[HSE06] Tl3AgO2F4 in P21/m, No. 11: theoretical energy gap = 1.43 eV
[r²SCAN+rVV10] Th2Ge2As in I4/mmm, No. 139: theoretical energy gap = 0.00 eV
[HSE06] Cu2SO4 in Fddd, No. 70: theoretical energy gap = 3.02 eV
[HSE06] Sc2O2S in P63/mmc, No. 194: theoretical energy gap = 3.19 eV
[r2SCAN] DyNi2Ge2 in I4/mmm, No. 139 (remark: 4f levels left out): theoretical energy gap = 0.00 eV
[HSE06] Ba3O(CO4) in Pnma, No. 62: theoretical energy gap = 5.16 eV
[PBE] BaY3Pb2 in P4/nmm, No. 129: theoretical energy gap = 0.00 eV
[an optimally tuned hybrid with spin-orbit coupling] Ca2BiI in R-3m: theoretical energy gap = 1.41 eV
[DD-r²SCANH with spin-orbit coupling] Pb2MgWO6 in Pnma: theoretical energy gap = 3.91 eV
[r2SCAN] CaLa2S3F2 in P4/nmm, No. 129: theoretical energy gap = 1.74 eV
[r²SCAN+rVV10] Yb2Th8Co5Ni3 in Pmm2, No. 25: theoretical energy gap = 0.00 eV
[r2SCAN] LuIrIn in P-62m: theoretical energy gap = 0.00 eV
[r2SCAN] L21 Au2ZrIn: theoretical energy gap = 0.00 eV
[r²SCAN+rVV10] PdTl2 in Fm-3m, No. 225: theoretical energy gap = 0.00 eV [experiment: PdTl2 (C16, I4/mcm): band gap 0 eV (a metal, no gap)]
[HSE06] Ca2CuZn2P3 in P63/mmc: theoretical energy gap = 0.88 eV
[HSE06] RbNaS in P4/nmm: theoretical energy gap = 3.46 eV
[HSE06] Na3BiS4 in P63/mmc, No. 194: theoretical energy gap = 1.13 eV
[HSE06] BaDy2NiO5 in Immm, No. 71 (remark: 4f levels left out): theoretical energy gap = 3.59 eV
[HSE06] In2HfI6 in P21/c: theoretical energy gap = 2.22 eV
[HSE06] Na2CdS2 in P-3m1, No. 164: theoretical energy gap = 2.55 eV
[r²SCAN+U] Ca2Ni2O5 in C2, No. 5: theoretical energy gap = 1.48 eV
[HSE06] Bi2HgTiO6 in R3: theoretical energy gap = 3.35 eV
[DD-r²SCANH with spin-orbit coupling] TlCaCl3 in Cmcm: theoretical energy gap = 6.01 eV
[HSE06] Ba2PtTiO6 in Fm-3m, No. 225: theoretical energy gap = 2.48 eV